Simulation summary

According to rVV10, As on the Se site (As_Se) (site 6 of 8) in TiVSn2Se8 (P1) (1 in 16) has an a-axis length of 3.864 Å, a unit-cell parameter b of 6.724 Å, a cell length c of 12.38 Å, a doped-site bond distance d_avg, averaged over the 3 nearest neighbours of 2.649 Å and an atomic volume change ΔΩ/Ω0 of 2.385 %. At the r2SCAN level, Sc17GaB36 (R-3m) shows an a-axis length of 9.395 Å and a cell length c of 21.17 Å. At the r2SCAN level, Pt on the Ni site (Pt_Ni) in NiIn2Te4 (I-4) (1 in 5) shows an a-axis length of 6.035 Å, a cell length c of 12.40 Å, a doped-site bond distance d_avg, averaged over the 4 nearest neighbours of 2.609 Å and an atomic volume change ΔΩ/Ω0 of 0.571 %. According to r2SCAN, Si on the As site (Si_As) in Sr5As3 (P6_3/mcm) (1 in 12) has an a-axis length of 9.044 Å, a cell length c of 7.267 Å, a doped-site bond distance d_avg, averaged over the 7 nearest neighbours of 3.246 Å and an atomic volume change ΔΩ/Ω0 of 0.396 %. At the r2SCAN level, Ta2Nb5Rh (I4/mmm) shows an a-axis length of 4.601 Å and a cell length c of 13.13 Å. According to r2SCAN, MgGa2HfO6 (R3) has an a-axis length of 5.131 Å and a cell length c of 13.79 Å. According to r2SCAN, Al on the Zn site (Al_Zn) in Mg5AgZn2 (Fmmm) (1 in 8) has an a-axis length of 9.884 Å, a unit-cell parameter b of 9.970 Å, a cell length c of 12.71 Å, a doped-site bond distance d_avg, averaged over the 9 nearest neighbours of 2.813 Å and an atomic volume change ΔΩ/Ω0 of 0.965 %. At the r2SCAN level, Se on the B site (Se_B) in AlB2-type molybdenum diboride (1 in 16) shows an a-axis length of 3.083 Å, a cell length c of 3.474 Å, a doped-site bond distance d_avg, averaged over the 3 nearest neighbours of 2.036 Å and an atomic volume change ΔΩ/Ω0 of 9.133 %. At the r2SCAN level, Mn13Fe3 (Amm2) (remark: doubtful) shows an a-axis length of 7.428 Å, a unit-cell parameter b of 7.584 Å and a cell length c of 7.446 Å. According to HSE06, O on the F site (O_F) (site 2 of 3) in CsY2F7 (Cmmm) (1 in 21) has an a-axis length of 7.011 Å, a unit-cell parameter b of 11.60 Å, a cell length c of 4.425 Å, a doped-site bond distance d_avg, averaged over the 2 nearest neighbours of 2.276 Å and an atomic volume change ΔΩ/Ω0 of 0.570 %. At the r2SCAN+D3(BJ) level, antimony sulfoiodide (C2/m) shows an a-axis length of 12.68 Å, a unit-cell parameter b of 4.074 Å and a cell length c of 8.917 Å. At the r2SCAN level, La5Ir2O12 (C2/m) shows an a-axis length of 12.87 Å, a unit-cell parameter b of 6.214 Å and a cell length c of 7.653 Å. At the r2SCAN level, F on the O site (F_O) (next to 3 Sc) in BaSc2O4 (Cmcm) (1 in 24) shows an a-axis length of 3.263 Å, a unit-cell parameter b of 10.64 Å, a cell length c of 10.90 Å, a doped-site bond distance d_avg, averaged over the 3 nearest neighbours of 2.281 Å and an atomic volume change ΔΩ/Ω0 of 0.170 %. At the r2SCAN level, Co3Ni5Cu2 (P3m1) shows an a-axis length of 2.469 Å and a cell length c of 20.42 Å. According to r2SCAN+rVV10, N substituting for S (next to 3 Mo) in WMoS2Te2 (R3m) (1 in 8) has an a-axis length of 3.340 Å, a cell length c of 40.10 Å, a doped-site bond distance d_avg, averaged over the 3 nearest neighbours of 1.986 Å and an atomic volume change ΔΩ/Ω0 of -0.973 %. According to r2SCAN, MoSn2 (I4/mcm) has an a-axis length of 6.788 Å and a cell length c of 5.411 Å.